First-principles data

Compound, Space group, System, Theory, Remark, Result
Eu4Hf13N21, C2/m, -, r²SCAN, the magnetic order is undecided, largest atomic moment 6.21 μB; magnetisation 0.60 T; size of the spin polarisation at Fermi level 96 %; lead of parallel spins over the best other order 0.0 meV per magnetic atom
PtSc15Ge8Se32, C2/m, -, r²SCANh, the magnetic order is undecided, largest atomic moment 0.38 μB; magnetisation 0.01 T
In19Se18, P-6m2, -, r²SCAN+rVV10, -, volume 32.0 Å³/atom
ScMgPt2, Fm-3m, (331) surface, r²SCAN, -, work function 3.98 eV
Ba3Cu2Ge2, Immm, -, r²SCAN+rVV10, -, density 5.60 g/cm³; energy above competing phases 94 meV/atom; cohesive energy 3.70 eV/atom; states at Fermi level 0.41 per eV per atom
Rh2IrS4, C2/m, -, r²SCAN+rVV10, -, energy above competing phases 10 meV/atom; cohesive energy 5.09 eV/atom; states at Fermi level 0.21 per eV per atom
RbZn3GaS5, C2/c, substitutional phosphorus impurity at the sulfur site (P_S), "r²SCAN, against HSE06's band edges", -, "defect's acceptor level, above the valence-band top 1.30 eV; defect's deepest level, from the nearer band edge 1.30 eV; peak of the defect's emission 1.76 eV; defect's classical barrier to capture 1.98 eV"
LiCu2PS4, Pmn2_1, (230)-oriented surface, r²SCAN, -, surface energy 0.34 J/m2